Computed values

DFT-PBEsol run on InZr₂C MAX phase finished: mean atomic volume = 18 Å^3/atom